Computed values

| Formula | Case | Method | Remark | Result |
|---|---|---|---|---|
| CH3OH* dissociating to CH3O* + H* on Ru(0001) at 3.1 Me-amd/nm² | 1.59 nm² cell, Me-amd: N,N'-dimethylacetamidinate | harmonic transition-state theory on optB88-vdW//rev-vdW-DF2 | the same calculation in rev-vdW-DF2 missed its lab check on clean surfaces' barriers | log10 of the forward rate constant in s⁻¹ at 200 °C 4.6; log10 of the forward rate constant in s⁻¹ at 300 °C 5.7; log10 of the forward rate constant in s⁻¹ at 400 °C 6.4; log10 of the backward rate constant in site⁻¹ s⁻¹ at 300 °C and unit coverages 4.4; decadic logarithm of the reactive sticking coefficient at 300 °C in the absence of blocking by the layer -6.6 |
| the reaction MoO2Cl2* → MoOCl2* + O* on Si-terminated Mo3Si(110) precovered with 5.9 I per nm² | 1.35 nm² cell | harmonic transition-state theory on r2SCAN+rVV10//rev-vdW-DF2 | the same calculation in rev-vdW-DF2 missed its lab check on clean surfaces' barriers; the barrier may be far too high, as the path may not begin at the reactant's lowest pose; the saddle has no imaginary mode on a rigid slab; the layer rearranges into a higher form than its reference, and a lower one may exist; may be too fast, as any rise to the separated fragments isn't counted | log10 of the forward rate constant in s⁻¹ at 200 °C 6.3; log10 of the forward rate constant in s⁻¹ at 300 °C 7.3; log10 of the forward rate constant in s⁻¹ at 400 °C 8.1; decadic logarithm of the reactive sticking coefficient at 300 °C in the absence of blocking by the layer -5.0 |
| H2O* dissociating to OH* + H* on Ir(111) at 2.5 Me-amd/nm² | 1.61 nm² cell, Me-amd: N,N'-dimethylacetamidinate | harmonic transition-state theory on optB88-vdW//rev-vdW-DF2 | the same calculation in rev-vdW-DF2 missed its lab check on clean surfaces' barriers | log10 of the forward rate constant in s⁻¹ at 200 °C 3.5; log10 of the forward rate constant in s⁻¹ at 300 °C 4.8; log10 of the forward rate constant in s⁻¹ at 400 °C 5.7; log10 of the backward rate constant in site⁻¹ s⁻¹ at 300 °C and unit coverages 7.8; decadic logarithm of the reactive sticking coefficient at 300 °C in the absence of blocking by the layer -4.3 |
| reaction MoHCp2* → MoH(Cp)* + (Cp)* on Si-terminated Mo5Si3(110) | - | harmonic transition-state theory on r2SCAN+rVV10//rev-vdW-DF2 | the same calculation in rev-vdW-DF2 missed its lab check on barriers; the barrier may be far too high, as the path may not begin at the reactant's lowest pose | log10 of the forward rate constant in s⁻¹ at 200 °C 7.1; log10 of the forward rate constant in s⁻¹ at 300 °C 8.2; log10 of the forward rate constant in s⁻¹ at 400 °C 8.9; log10 of the backward rate constant in site⁻¹ s⁻¹ at 300 °C and unit coverages -0.8 |
| the reaction Hf(HBr)(NH2)Br3* → Hf(NH2)Br3* + HBr* on Hf/N-terminated HfN(100) | - | harmonic transition-state theory on r2SCAN+rVV10//rev-vdW-DF2 | the same calculation in rev-vdW-DF2 missed its lab check on barriers; freeing the products takes more than this barrier; a reactant or product has no intact minimum | log10 of the forward rate constant in s⁻¹ at 200 °C 9.8; log10 of the forward rate constant in s⁻¹ at 300 °C 10.2; log10 of the forward rate constant in s⁻¹ at 400 °C 10.5 |
| reaction Cu(dmap)2* → Cu(dmap)* + dmap* on Al/Cu-terminated η2-CuAl(001) (axes b < c < a) | dmap: 1-dimethylamino-2-propoxide | harmonic transition-state theory on RPBE//rev-vdW-DF2 | the saddle has no imaginary mode on a rigid slab; it probably has a faster way to split | log10 of the forward rate constant in s⁻¹ at 200 °C 13.0; log10 of the forward rate constant in s⁻¹ at 300 °C 13.1; log10 of the forward rate constant in s⁻¹ at 400 °C 13.1; log10 of the backward rate constant in site⁻¹ s⁻¹ at 300 °C and unit coverages 3.6; log₁₀ of the surface reaction probability per collision from the gas phase at 300 °C 0.0 |
| the reaction CH3NH* → CH2NH* + H* on Mo/Si-terminated tetragonal MoSi2(110) | - | harmonic transition-state theory on optB88-vdW//rev-vdW-DF2 | the same calculation in rev-vdW-DF2 missed its lab check on barriers | log10 of the forward rate constant in s⁻¹ at 200 °C 3.1; log10 of the forward rate constant in s⁻¹ at 300 °C 4.7; log10 of the forward rate constant in s⁻¹ at 400 °C 5.9; log10 of the backward rate constant in site⁻¹ s⁻¹ at 300 °C and unit coverages 3.7 |
| surface step SiIN(C(CH3)(NCH3))(CH3)* → Me-amd* + SiI* on the Ni/Si-terminated NiSi(010) surface (axes b < a < c) | Me-amd: N,N'-dimethylacetamidinate | harmonic transition-state theory on RPBE//rev-vdW-DF2 | the barrier may be too low, as DFT didn't follow the whole path | log10 of the forward rate constant in s⁻¹ at 200 °C 9.4; log10 of the forward rate constant in s⁻¹ at 300 °C 9.9; log10 of the forward rate constant in s⁻¹ at 400 °C 10.2; log10 of the backward rate constant in site⁻¹ s⁻¹ at 300 °C and unit coverages 1.8 |
| Si2H6* + F* → SiH3SiH2* + HF* on Si-terminated C54-TiSi2(111) at a precoverage of 15.4 F/nm² | 1.36 nm² surface supercell | harmonic transition-state theory on optB88-vdW//rev-vdW-DF2 | the same calculation in rev-vdW-DF2 missed its lab check on clean surfaces' barriers; the surface itself rearranges; the layer rearranges into a lower form than its reference; it may split as it lands; an adsorbed state may be short-lived; the layer has a lower arrangement that the search missed; may include a further rebuilding of the surface | lg(kf/s⁻¹) at 200 °C, site-normalised, unit coverages -12.3; lg(kf/s⁻¹) at 300 °C, site-normalised, unit coverages -8.2; lg(kf/s⁻¹) at 400 °C, site-normalised, unit coverages -5.3 |
| HI* → H* + I* on Al-terminated Ni2Al3(10-11) | - | harmonic transition-state theory on RPBE//rev-vdW-DF2 | the saddle is mainly another motion than the bond's breaking | log10 of the forward rate constant in s⁻¹ at 200 °C 12.0; log10 of the forward rate constant in s⁻¹ at 300 °C 12.1; log10 of the forward rate constant in s⁻¹ at 400 °C 12.2; log10 of the backward rate constant in site⁻¹ s⁻¹ at 300 °C and unit coverages -6.6; log₁₀ of the surface reaction probability per collision from the gas phase at 300 °C -2.2 |
| I loss from SiClI3* to give SiClI2* and I* on the Si-terminated (210) facet of HfSi (axis convention b < c < a) | - | harmonic transition-state theory on RPBE//rev-vdW-DF2 | an adsorbate has partly split; a pose with a barely broken bond is lower; it probably has a faster way to split | log10 of the forward rate constant in s⁻¹ at 200 °C 12.7; log10 of the forward rate constant in s⁻¹ at 300 °C 12.7; log10 of the forward rate constant in s⁻¹ at 400 °C 12.6 |
| Rh(CH2CHCH2)3* → Rh(CH2CHCH2)2(CH2CHCH)* + H* on Rh(111) precovered with 7.6 CO/nm² | 1.57 nm² surface supercell | harmonic transition-state theory on r2SCAN+rVV10//rev-vdW-DF2 | the same calculation in rev-vdW-DF2 missed its lab check on clean surfaces' barriers; an adsorbed state may be short-lived; the slab's lower magnetic state isn't used; may be too fast, as any rise to the separated fragments isn't counted | log10 of the forward rate constant in s⁻¹ at 200 °C 9.6; log10 of the forward rate constant in s⁻¹ at 300 °C 10.2; log10 of the forward rate constant in s⁻¹ at 400 °C 10.7 |
| the reaction PtCl2(CO)2* → PtCl2(CO)* + CO* on Si-terminated PtSi(011) (axes b < a < c) precovered with 5.7 Cl per nm² | 1.58 nm² cell | harmonic transition-state theory on rev-vdW-DF2 | this method missed its lab check on clean surfaces' barriers; the saddle has no imaginary mode on a rigid slab; the surface itself rearranges; the layer rearranges into a higher form than its reference, and a lower one may exist; may be too fast, as any rise to the separated fragments isn't counted | log10 of the forward rate constant in s⁻¹ at 200 °C -0.9; log10 of the forward rate constant in s⁻¹ at 300 °C 1.3; log10 of the forward rate constant in s⁻¹ at 400 °C 2.8; decadic logarithm of the reactive sticking coefficient at 300 °C in the absence of blocking by the layer -12.3 |
| CCHCHO* → CHCHC* + O* on Pt(111) | - | harmonic transition-state theory on r2SCAN+rVV10//rev-vdW-DF2 | the same calculation in rev-vdW-DF2 missed its lab check on barriers | log10 of the forward rate constant in s⁻¹ at 200 °C -8.0; log10 of the forward rate constant in s⁻¹ at 300 °C -4.3; log10 of the forward rate constant in s⁻¹ at 400 °C -1.8; log10 of the backward rate constant in site⁻¹ s⁻¹ at 300 °C and unit coverages 1.4 |
| the reaction WO2Cl2* → WO2Cl* + Cl* on Si-terminated tetragonal WSi2(112) precovered with 5.6 I per nm² | 1.24 nm² cell | harmonic transition-state theory on RPBE//rev-vdW-DF2 | the surface itself rearranges; the layer rearranges into a lower form than its reference; an adsorbed state may be short-lived; the saddle has no imaginary mode on a rigid slab; counts from the reactant's rearranged layer; the top may be too high, as its layer is in a higher form than the reactant's; may include a further rebuilding of the surface; may be too fast, as any rise to the separated fragments isn't counted; the reactant is unbound in this method, so this means little | log10 of the forward rate constant in s⁻¹ at 200 °C 6.9; log10 of the forward rate constant in s⁻¹ at 300 °C 7.9; log10 of the forward rate constant in s⁻¹ at 400 °C 8.6 |
| Zr(CH3)Br3* + H* → ZrBr3* + CH4* step on Al-terminated ZrAl3(110) with the D0₂₃ structure | - | harmonic transition-state theory on rev-vdW-DF2 | this method missed its lab check on barriers | lg(kf/s⁻¹) at 200 °C, site-normalised, unit coverages 2.6; lg(kf/s⁻¹) at 300 °C, site-normalised, unit coverages 4.5; lg(kf/s⁻¹) at 400 °C, site-normalised, unit coverages 5.8; log10 of the backward rate constant in site⁻¹ s⁻¹ at 300 °C and unit coverages 4.7 |